Task: estimate the r2SCAN meta-GGA result for orthorhombic GeMgN2.
Answer: hole self-trapping energy 0.04 eV and energy of the self-trapped hole level above the valence band maximum 0.59 eV

Task: estimate the r2SCAN with independent particles and HSE06's gap result for CdMg2O3 in No. 164 (gap: HSE06, wavelength: 589, thickness: 500).
Answer: spread of the absorption onset energy E_onset between polarisations 0.15 eV, linear absorption coefficient at a wavelength of 589 nm 0.00 per μm, photovoltaic efficiency limit for an absorber thickness of 500 nm 0.0 %, IPA optical dielectric constant 3.53 and Abbe number V_d 32.7

Q: What does the Bethe-Salpeter equation for an X-ray absorption spectrum (on r2SCAN's bands) give for BeP2 in C2/c (remark: at one of P's 5 sites)?
A: The P K-edge XANES first-peak cross section (BSE) is 0.30 Mb.

Q: What does r2SCAN meta-GGA give for the (010) surface of alpha-Na2O4U?
A: The γ_surf is 0.46 J m⁻².

Task: estimate the Boltzmann equation in r2SCAN, with Zn's mass set to 24.3 result for N3TaZn2 in No. 36 (temperature: 300, mass of: Zn, mass: 24.3).
Answer: average lattice thermal conductivity at room temperature (BTE, r2SCAN) with the atomic mass of one element changed 25.79 W/(m·K), largest principal value of the r2SCAN BTE lattice thermal conductivity tensor at room temperature with the mass of one element artificially altered 27.58 W/(m·K), smallest principal component of the lattice thermal conductivity tensor at room temperature from the Boltzmann transport equation with r²SCAN and a modified mass for one element 24.54 W/(m·K), r2SCAN-BTE phonon thermal conductivity anisotropy factor (highest/lowest direction) at room temperature after changing the atomic mass of one element 1.12, mean phonon thermal conductivity of the isotopically pure crystal at room temperature from the Boltzmann transport equation in r2SCAN, with the mass of one element altered 25.97 W/(m·K) and mean relative phonon linewidth at room temperature (BTE, r2SCAN, one element's mass changed) 1.10 %

Task: estimate the DFT (PBEsol) result for the (110) surface of CoLa4Sn in No. 12 (non-spin-polarized).
Answer: workfunction 3.06 eV

Q: What does r2SCAN meta-GGA give for RhTc8 in No. 139?
A: The calculated density is 11.52 g/cm^3, the energy relative to competing phases is 111 meV per atom, the energy of cohesion is 6.14 eV/atom and the Fermi-level density of states is 1.11 per eV per atom.

Task: estimate the r2SCAN meta-GGA result for B2 MgY in No. 221.
Answer: spectral width of the transparent region above the lowest plasmon frequency 0.00 eV, spectral width of the hyperbolic region 0.00 eV, CIE 1976 a,b chroma 7, color coordinate L* 77.6, a* 5 and colour coordinate b* -5

Q: What does r2SCAN meta-GGA give for Sr2Zr7O16 in R-3?
A: The hole self-trapping energy is 0.61 eV and the energy of the self-trapped hole level above the valence band maximum is 1.77 eV.

Q: What does r2SCAN meta-GGA give for Cd2HgTe3 in No. 9?
A: The E_f is -0.45 eV/atom.

Q: What does r2SCAN meta-GGA give for Au2CsSn2 in No. 12?
A: The phonon-limited resistivity at room temperature along the most conductive direction (r2SCAN) is 20.41 μΩ-cm, the resistivity ratio of the least conductive to the most conductive direction at the r2SCAN level is 8.23, the electrical resistivity due to phonon scattering at 77 K, calculated with Ziman's formula and the r2SCAN functional is 6.59 μΩ-cm, the temperature coefficient of resistivity (TCR) due to electron-phonon scattering at room temperature, calculated with r2SCAN is 0.340 % per K, the Drude mean free time of electrons at room temperature from the r2SCAN functional is 12.3 fs and the r2SCAN plasma frequency is 3.68 eV.

Q: What does Boltzmann equation in r2SCAN+U give for O5PaV in No. 15?
A: The relative contribution of phonon coherences to the lattice thermal conductivity at room temperature (BTE, r2SCAN+U) is 16.14 %, the r2SCAN+U Boltzmann-transport phonon thermal conductivity anisotropy factor (highest/lowest direction) at room temperature is 3.65, the lattice thermal conductivity along the least conductive direction at room temperature (BTE, r2SCAN+U) is 0.88 W/(m·K), the mean phonon Γ/ω at room temperature (r2SCAN+U BTE) is 5.32 % and the average lattice thermal conductivity at room temperature (r2SCAN+U) is 2.30 W/(m·K).

Task: estimate the r2SCAN meta-GGA result for Dy2Hg3 in No. 139 (remark: 4f moments left out).
Answer: net magnetization 0.00 Bohr magnetons per atom

Q: What does r2SCAN meta-GGA give for the (310) surface of FO7Ta3 in No. 65?
A: The γ_surf is 0.65 J m⁻².

Q: What does r2SCAN meta-GGA give for the (2-1-12) surface of MoAlSi in P3212?
A: The workfunction is 4.58 eV.

Task: estimate the revTPSS result for Ag2K3 in No. 15.
Answer: E_f 0.20 eV/atom

Task: estimate the r2SCAN meta-GGA result for τ-boride B6Co21Nb2.
Answer: E_f -0.19 eV/atom

Q: What does HSE06 hybrid DFT give for MnS4Zn3 in No. 156?
A: The computed VBM–CBM gap is 3.40 eV.

Task: estimate the Boltzmann equation in r2SCAN result for Er2H2In in No. 139.
Answer: proportion of κ_L due to wave-like phonon tunnelling at room temperature (Boltzmann equation, r2SCAN) 0.99 % and mean fractional phonon linewidth at room temperature from r²SCAN Boltzmann transport calculations 1.06 %

Q: What does r2SCAN meta-GGA give for the (100) surface of K5Na3Nb5O24W3 in No. 1?
A: The γ_surf is 1.03 J m⁻².

Task: estimate the r2SCAN+U result for columbite-type O6V2Zn.
Answer: E_f -2.20 eV/atom

Task: estimate the r2SCAN+rVV10 result for CdMgSSe in No. 156.
Answer: bulk modulus B 56 GPa

Q: What does HSE06 hybrid DFT give for stannite CuGaSe4Zn2 in No. 121?
A: The computed minimum direct energy gap is 1.85 eV.

Q: What does r2SCAN meta-GGA give for MoO6ScSr2 in No. 14?
A: The calculated density is 5.32 g/cm^3, the energy relative to competing phases is -19 meV per atom, the energy of cohesion is 6.13 eV/atom and the Fermi-level density of states is 0.29 per eV per atom.